Simulation summary

Formula, Case, Method, Remark, Isotropic ¹⁷O hyperfine coupling [MHz], Principal ¹⁷O hyperfine value (smallest in size) [MHz], Principal ¹⁷O hyperfine value (middle in size) [MHz], Principal ¹⁷O hyperfine value (largest in size) [MHz]
amorphous In-Ga-Zn-O (In:Ga:Zn = 1:4:1), "O atom (neighbours Ga at 1.87 Å (which has 4 O), Ga at 1.87 Å (4 O), Ga at 2.00 Å (4 O); 4.96 Å from the defect) at an O vacancy holding one H (charge 0; as H on metal; the missing O was bonded to 1 In, 2 Ga and 1 Zn; nearest metals Ga at 1.8 Å, Zn at 2.1 Å, In at 2.3 Å, Ga at 2.5 Å and Ga at 3.5 Å)", r2SCAN, not checked against measurements; a learned potential made the glass; it may ionize in a larger cell; this form is never the stable one in HSE06, -131, -124, -125, -144
amorphous In-Zn oxide (In:Zn = 1:5), "O atom (neighbours Zn at 1.95 Å (which has 3 O), Zn at 2.00 Å (4 O), Zn at 2.02 Å (3 O), Zn at 2.06 Å (4 O); 2.53 Å from the defect) at an O vacancy (charge +1; the missing O was bonded to 1 In and 3 Zn; nearest metals Zn at 1.3 Å, Zn at 1.7 Å, Zn at 2.3 Å, In at 2.6 Å and Zn at 3.3 Å)", LAK on r2SCAN geometries, not checked against measurements; a learned potential made the glass; it may ionize in a larger cell; this form is never the stable one in HSE06, -70.5, -59.7, -59.8, -92.0
non-crystalline InGaZnO4 formed by cooling at 3 kelvin per picosecond, "O atom (neighbours Ga at 1.80 Å (which has 3 O), Ga at 1.83 Å (4 O), Zn at 2.00 Å (4 O); 2.49 Å from the defect) at an O vacancy (charge +1; the missing O was bonded to 3 Ga; nearest metals Ga at 1.8 Å, Ga at 2.0 Å, Ga at 2.4 Å, Ga at 2.8 Å and Zn at 3.4 Å)", r2SCAN, not checked against measurements; a learned potential made the glass; this form is never the stable one in HSE06, -36.3, -22.7, -23.4, -62.9
amorphous gallium-zinc oxide (5:1 Ga:Zn), "O atom (neighbours Ga at 1.79 Å (which has 3 O), Ga at 1.92 Å (5 O), Ga at 2.02 Å (5 O); 3.16 Å from the defect) at an O vacancy holding one H (charge 0; as H on metal; the missing O was bonded to 2 Ga and 1 Zn; nearest metals Ga at 1.8 Å, Ga at 2.0 Å, Zn at 2.4 Å, Ga at 3.1 Å and Ga at 3.1 Å)", LAK on r2SCAN geometries, not checked against measurements; a learned potential made the glass; this form is never the stable one in HSE06, -39.1, -23.0, -23.5, -70.9
amorphous In-Ga-Zn-O (In:Ga:Zn = 2:1:3), "O atom (neighbours Zn at 2.06 Å (which has 4 O), In at 2.20 Å (5 O), In at 2.24 Å (5 O), In at 2.53 Å (6 O), In at 2.54 Å (6 O); 2.89 Å from the defect) at an O vacancy holding one H (charge 0; as H on metal; the missing O was bonded to 2 In, 1 Ga and 1 Zn; nearest metals In at 1.7 Å, In at 1.8 Å, Ga at 2.5 Å, Zn at 2.6 Å and Zn at 3.2 Å)", LAK on r2SCAN geometries, not checked against measurements; a learned potential made the glass; this form is never the stable one in HSE06, -31.9, -22.4, -22.5, -50.8
amorphous In-Ga-Zn-O (In:Ga:Zn = 2:3:1), "O atom (neighbours Ga at 1.88 Å (which has 4 O), Zn at 1.95 Å (4 O), Zn at 2.07 Å (4 O), Zn at 2.26 Å (5 O); H at 2.26 Å; 2.26 Å from the defect) at interstitial H (charge 0; as H on metal; nearest metals Zn at 1.8 Å, Ga at 2.6 Å, Ga at 2.7 Å, Ga at 2.9 Å and Zn at 3.1 Å)", LAK on r2SCAN geometries, a learned potential made the glass; this form is never the stable one in HSE06, -60.0, -35.0, -36.0, -108
amorphous In-Ga oxide (In:Ga = 1:5), "O atom (neighbours Ga at 1.81 Å (which has 3 O), Ga at 2.07 Å (5 O), In at 2.29 Å (6 O); 2.25 Å from the defect) at an O vacancy (charge +1; the missing O was bonded to 3 Ga; nearest metals Ga at 1.2 Å, Ga at 1.8 Å, Ga at 3.3 Å, Ga at 3.6 Å and Ga at 3.6 Å)", LAK on r2SCAN geometries, not checked against measurements; a learned potential made the glass; this form is never the stable one in HSE06, -38.2, -28.2, -28.8, -57.6
amorphous In-Ga-Zn-O (In:Ga:Zn = 1:3:6), "O atom (neighbours Ga at 1.81 Å (which has 4 O), Ga at 1.85 Å (3 O), Zn at 2.00 Å (4 O); 2.78 Å from the defect) at an O vacancy (charge +1; the missing O was bonded to 1 In, 2 Ga and 1 Zn; nearest metals Ga at 1.7 Å, Zn at 2.2 Å, In at 2.6 Å, Ga at 2.8 Å and Ga at 3.1 Å)", HSE06 on r2SCAN geometries, not checked against measurements; a learned potential made the glass; this form is never the stable one in HSE06, -36.3, -26.8, -27.3, -54.7
amorphous gallium-zinc oxide (1:1 Ga:Zn), "O atom (neighbours Ga at 1.82 Å (which has 4 O), Zn at 1.88 Å (4 O), Zn at 1.93 Å (4 O); 2.53 Å from the defect) at an O vacancy holding two H (charge +1; as two H on metals; the missing O was bonded to 2 Ga and 1 Zn; nearest metals Ga at 2.0 Å, Zn at 2.0 Å, Ga at 2.4 Å, Zn at 3.1 Å and Ga at 3.2 Å)", HSE06 on r2SCAN geometries, a learned potential made the glass; the structure isn't a minimum in HSE06; this form is never the stable one in HSE06, -20.9, -8.6, -8.9, -45.2
amorphous In-Ga-Zn-O (In:Ga:Zn = 3:1:2), "O atom (neighbours Ga at 1.89 Å (which has 4 O), In at 2.19 Å (4 O), In at 2.20 Å (6 O), In at 2.57 Å (5 O); 3.39 Å from the defect) at an O vacancy (charge +1; the missing O was bonded to 1 In, 1 Ga and 2 Zn; nearest metals Ga at 1.8 Å, In at 2.0 Å, Zn at 2.6 Å, Zn at 2.8 Å and Zn at 2.9 Å)", r2SCAN, not checked against measurements; a learned potential made the glass; the structure isn't a minimum in HSE06; this form is never the stable one in HSE06, -45.2, -33.3, -33.5, -68.8
amorphous indium-zinc oxide (1:2 In:Zn), "O atom (neighbours Zn at 1.92 Å (which has 4 O), In at 2.06 Å (4 O), In at 2.16 Å (6 O), Zn at 2.22 Å (5 O); 2.39 Å from the defect) at interstitial H (charge 0; as H on metal; nearest metals Zn at 1.7 Å, In at 2.0 Å, Zn at 2.3 Å, In at 2.8 Å and In at 2.9 Å)", HSE06 on r2SCAN geometries, a learned potential made the glass; the structure isn't a minimum in HSE06; this form is never the stable one in HSE06, -19.9, 1.3, 1.4, -62.4
amorphous In-Ga-Zn-O (In:Ga:Zn = 4:1:1), "O atom (neighbours Zn at 1.95 Å (which has 4 O), Zn at 1.99 Å (5 O), Zn at 2.13 Å (4 O), In at 2.14 Å (3 O); 3.32 Å from the defect) at an O vacancy holding one H (charge 0; as H on metal; the missing O was bonded to 1 In and 2 Ga; nearest metals In at 1.9 Å, Zn at 2.0 Å, In at 2.4 Å, In at 2.5 Å and Ga at 3.4 Å)", HSE06 on r2SCAN geometries, not checked against measurements; a learned potential made the glass; the structure isn't a minimum in HSE06; this form is never the stable one in HSE06, -31.9, -20.6, -20.9, -54.2
amorphous In-Ga-Zn-O (In:Ga:Zn = 2:1:2), "O atom (neighbours Zn at 1.88 Å (which has 4 O), Zn at 2.01 Å (4 O), In at 2.16 Å (4 O), In at 2.21 Å (5 O); 3.21 Å from the defect) at an O vacancy (charge +1; the missing O was bonded to 1 In, 1 Ga and 1 Zn; nearest metals In at 2.1 Å, Zn at 2.2 Å, Ga at 2.5 Å, Zn at 3.4 Å and Zn at 3.5 Å)", LAK on r2SCAN geometries, not checked against measurements; a learned potential made the glass; it may ionize in a larger cell; this form is never the stable one in HSE06, -70.7, -62.0, -62.3, -87.9
amorphous In-Zn oxide (In:Zn = 2:1), "O atom (neighbours Zn at 1.95 Å (which has 4 O), In at 2.15 Å (6 O), In at 2.22 Å (4 O), In at 2.23 Å (6 O); 3.39 Å from the defect) at an O vacancy (charge +1; the missing O was bonded to 4 In; nearest metals In at 2.0 Å, In at 2.3 Å, In at 2.4 Å, In at 2.8 Å and Zn at 3.7 Å)", r2SCAN, not checked against measurements; a learned potential made the glass; the structure isn't a minimum in HSE06; it may ionize in a larger cell; this form is never the stable one in HSE06, -29.8, -22.4, -22.5, -44.4
amorphous In-Ga-Zn oxide (In:Ga:Zn = 1:2:1), "O atom (neighbours Ga at 1.94 Å (which has 5 O), Ga at 1.97 Å (4 O), Zn at 2.09 Å (3 O), In at 2.20 Å (5 O); 2.48 Å from the defect) at an O vacancy (charge +1; the missing O was bonded to 1 Ga and 3 Zn; nearest metals Zn at 1.8 Å, Zn at 1.8 Å, Zn at 2.1 Å, Ga at 2.7 Å and In at 3.5 Å)", LAK on r2SCAN geometries, not checked against measurements; a learned potential made the glass; it may ionize in a larger cell; this form is never the stable one in HSE06, -42.1, -36.9, -36.9, -52.7
amorphous gallium-zinc oxide (1:5 Ga:Zn), "O atom (neighbours Zn at 1.95 Å (which has 3 O), Zn at 1.96 Å (4 O), Zn at 2.10 Å (4 O), Zn at 2.17 Å (5 O); 2.36 Å from the defect) at an O vacancy (charge +1; the missing O was bonded to 1 Ga and 2 Zn; nearest metals Zn at 1.5 Å, Zn at 1.8 Å, Ga at 2.9 Å, Zn at 3.0 Å and Zn at 3.5 Å)", HSE06 on r2SCAN geometries, not checked against measurements; a learned potential made the glass; it may ionize in a larger cell; this form is never the stable one in HSE06, -66.5, -56.1, -56.4, -87.1